Crystal, System, Method, Remark, Result
"GaP:Si (F-43m, N_Si = 7.7×10²⁰ cm⁻³, 3.12% of P sites)", "periodically repeated neutral dopants, lattice constants fixed at the undoped r2SCAN values, no SOC", DFT (r2SCAN), the same calculation in HSE06 missed its lab check, "optical effective mass of the undoped host at the same hole concentration in the rigid-band approximation 0.456 m_0; unscreened ħω_p (undoped host, rigid bands, same hole concentration) 1.53 eV"
crystalline BP (F-43m) containing 6.25 Ge_B impurities per hundred B sites (2.7×10²¹ cm⁻³), "periodically repeated neutral dopants, lattice constants fixed at the undoped r2SCAN values, no SOC", HSE06 on r²SCAN geometries, this method missed its lab check, "Drude effective mass of the dopant-free host with as many conduction electrons, modelled with rigid bands 0.433 m_0; unscreened plasma energy of the undoped host in the rigid-band approximation at the same electron concentration 2.92 eV"
Fd-3m diamond doped to a level of 5.5×10²¹/cm³ by replacing 3.12% of its C with Sb, "periodically repeated neutral dopants, lattice constants fixed at the undoped r2SCAN values, no SOC", LAK on r²SCAN geometries, the same calculation in HSE06 missed its lab check, "Drude effective mass of the dopant-free host with as many conduction electrons, modelled with rigid bands 0.462 m_0; unscreened plasma energy of the undoped host in the rigid-band approximation at the same electron concentration 4.07 eV"